Calculated properties

When Hf$_{2}$TiC$_{2}$(001) surface [C2/m, No. 12] (film 11.7 angstroms in thickness) is calculated with vdW-DF3-opt1, the DOS within ~0.2 eV of E$_{F}$ is 0.513 states/eV per atom.
When GaAl$_{4}$N$_{5}$ [I4/m, No. 87] is calculated with MS0, the volume is 8.4 Å^3/atom.
We ran HSE on Ru substituting for Rh (4-fold site) in Sr$_{2}$Rh$_{3}$AgSb$_{4}$ [P$\bar{4}$m2, No. 115] (16.7% Ru substitution) (remark: doubtful) and found that its net μ$_{spin}$ per cell is 1.396 Bohr magnetons.
We ran HSE on Ir2SbAsS2 [P21] and found that its volume is 17.3 Å^3/atom.